{"formula": "Nb₂BAs", "sg": "P6₃/mmc, hexagonal", "xc": "phonons alone in r²SCAN, at 300 K", "mean free path of conduction electrons at room temperature with the r2SCAN meta-GGA [nm]": 8.7}
{"formula": "γ-TiH", "sg": "P4₂/mmc, tetragonal", "xc": "phonons alone in r²SCAN, at 300 K", "mean free path of conduction electrons at room temperature with the r2SCAN meta-GGA [nm]": 5.1}
{"formula": "KPdH2", "sg": "P4/mmm", "xc": "phonons alone in r²SCAN, at 300 K", "mean free path of conduction electrons at room temperature with the r2SCAN meta-GGA [nm]": 45.9}
{"formula": "YHg intermetallic", "sg": "Pm3̄m, cubic", "xc": "phonons alone in r²SCAN, at 300 K", "mean free path of conduction electrons at room temperature with the r2SCAN meta-GGA [nm]": 4.7}
{"formula": "HfGeTe", "sg": "P4/nmm, tetragonal", "xc": "phonons alone in r²SCAN, at 300 K", "mean free path of conduction electrons at room temperature with the r2SCAN meta-GGA [nm]": 18.1}
{"formula": "fluorite-type LaH₂", "sg": "Fm3̄m, cubic", "xc": "phonons alone in r²SCAN, at 300 K", "mean free path of conduction electrons at room temperature with the r2SCAN meta-GGA [nm]": 8.3}
{"formula": "SrAl2", "sg": "Imma", "xc": "phonons alone in r²SCAN, at 300 K", "mean free path of conduction electrons at room temperature with the r2SCAN meta-GGA [nm]": 21.3}
{"formula": "V₇CrB₈P₄", "sg": "P6̄m2, hexagonal", "xc": "phonons alone in r²SCAN, at 300 K", "mean free path of conduction electrons at room temperature with the r2SCAN meta-GGA [nm]": 6.6}
{"formula": "rubidium indium tin oxide (Rb₂InSn₃O₈)", "sg": "R3̄m, rhombohedral", "xc": "phonons alone in r²SCAN, at 300 K", "mean free path of conduction electrons at room temperature with the r2SCAN meta-GGA [nm]": 13.1}
{"formula": "Li₂PdAu intermetallic", "sg": "Fm3̄m, cubic", "xc": "phonons alone in r²SCAN, at 300 K", "mean free path of conduction electrons at room temperature with the r2SCAN meta-GGA [nm]": 25.7}
{"formula": "copper selenide (CuSe₂)", "sg": "Pa3̄, cubic", "xc": "phonons alone in r²SCAN, at 300 K", "mean free path of conduction electrons at room temperature with the r2SCAN meta-GGA [nm]": 3.3}
{"formula": "calcium silver silicide (CaAg₂Si₂)", "sg": "I4/mmm, tetragonal", "xc": "phonons alone in r²SCAN, at 300 K", "mean free path of conduction electrons at room temperature with the r2SCAN meta-GGA [nm]": 17.2}
{"formula": "lanthanum platinum antimonide (LaPtSb)", "sg": "P6₃mc, hexagonal", "xc": "phonons alone in r²SCAN, at 300 K", "mean free path of conduction electrons at room temperature with the r2SCAN meta-GGA [nm]": 11.7}
{"formula": "yttrium thorium rhodium hydride (Y₂ThRh₉H₃)", "sg": "P3̄m1, trigonal", "xc": "phonons alone in r²SCAN, at 300 K", "mean free path of conduction electrons at room temperature with the r2SCAN meta-GGA [nm]": 4.2}
{"formula": "LuHgIn intermetallic", "sg": "P6₃mc, hexagonal", "xc": "phonons alone in r²SCAN, at 300 K", "mean free path of conduction electrons at room temperature with the r2SCAN meta-GGA [nm]": 21.2}
{"formula": "Ni3Zn5", "sg": "P4/mmm", "xc": "phonons alone in r²SCAN, at 300 K", "mean free path of conduction electrons at room temperature with the r2SCAN meta-GGA [nm]": 15.4}